crystal  space group  system  theory  remark  result
vanadium monotelluride (VTe)  Cmcm  +2.4% uniaxial strain along [100]  DFT-PBEsol  -  strain energy 4.002 meV atom⁻¹; axial stress under uniaxial loading (tensile positive) 2.673 GPa
Pt7Ni4  P-1  +2% biaxial strain in the (010) plane, other dimensions held  DFT-PBEsol  doubtful  strain energy 17.71 meV atom⁻¹
Nb5Ir7  Pmm2  +2.4% uniaxial strain along [010], other dimensions held  CHGNet 0.3.0 (machine-learned potential)  doubtful: it relaxed to a cell whose proportions differ from the given one's by over 8%  strain energy 8.090 meV atom⁻¹; axial stress under uniaxial loading (tensile positive) 6.556 GPa
87R-silicon carbide  R3m  +1.2% biaxial strain in the (11-20) plane  Tersoff (force field)  -  strain energy 5.089 meV atom⁻¹; average in-plane stress (tensile positive) 6.591 GPa
Mn4Ni5  I4/mmm  +3% biaxial strain in the (001) plane, other dimensions held  DFT-r2SCAN  not the ground state; doubtful  strain energy 18.30 meV atom⁻¹; average in-plane stress (tensile positive) 7.665 GPa
Ni2AgCu2Al5  C2/m  +2.4% biaxial strain in the (010) plane  EAM (force field)  doubtful: it relaxed to a cell whose proportions differ from the given one's by over 8%  strain energy 4.574 meV atom⁻¹; average in-plane stress (tensile positive) 1.813 GPa
Cu4ZnCdSn2S8  C2  +2% biaxial strain in the (001) plane  DFT-r2SCAN  -  strain energy 6.073 meV atom⁻¹; average in-plane stress (tensile positive) 2.485 GPa
WC-type ruthenium monoboride  -  +1.6% uniaxial strain along [11-20], other dimensions held  PET-OMAD-S (machine-learned potential)  -  strain energy 3.620 meV atom⁻¹; axial stress under uniaxial loading (tensile positive) 7.337 GPa
Sc4TiCd5  P4/mmm  +0.5% biaxial strain in the (110) plane  DFT-r2SCAN  doubtful  strain energy 0.568 meV atom⁻¹; average in-plane stress (tensile positive) 0.818 GPa
Rh3Zn2Sb  P-3m1  -0.8% uniaxial strain along [11-20]  PET-MAD-S 1.6 (machine-learned potential)  -  strain energy 0.414 meV atom⁻¹; axial stress under uniaxial loading (tensile positive) -1.156 GPa
TiPt8  I4/mmm  -1% uniaxial strain along [110]  MEAM (force field)  -  strain energy 0.723 meV atom⁻¹; axial stress under uniaxial loading (tensile positive) -1.499 GPa
In2Al2Ga2Te5Se  Cm  +1.5% uniaxial strain along [010]  MACE-MPA-0+D3(BJ) (machine-learned potential)  -  strain energy 1.068 meV atom⁻¹; axial stress under uniaxial loading (tensile positive) 0.725 GPa